DFT results

When Ga on In's site in InGaZnO4 in P2/m (with its cations ordered, in its lowest form at each charge) is calculated with HSE (remark: not checked against measurements), the change in defect formation energy at -1.5% volumetric strain under hydrostatic deformation, charge state 0 is -113 meV, the change in defect formation energy at +1.5% volumetric strain under hydrostatic deformation, charge state 0 is 106 meV, the change in defect formation energy at -2% biaxial strain in the (001) plane for charge state 0 is -343 meV, the change in defect formation energy at +2% biaxial strain in the (001) plane for charge state 0 is 309 meV, the formation energy relative to the unstrained crystal at -1% strain under [100] uniaxial stress, defect charge 0 is -52 meV and the formation energy relative to the unstrained crystal at +1% strain under [100] uniaxial stress, defect charge 0 is 50 meV.

When an F atom (bonded to Ta; F-Ta 1.87 Å; one of 4 alike) of intact adsorbed TaF5 on α-cristobalite SiO2(101) surface with 4.9 single silanol groups per nm² (0.61 nm⁻² coverage) is calculated with PBEsol ΔSCF on r²SCAN+rVV10 geometries (remark: not checked against measurements), the EB(F 1s) − EB(F 1s of gaseous TaF5, site bonded to Ta at 1.88 Å) is -1.01 eV.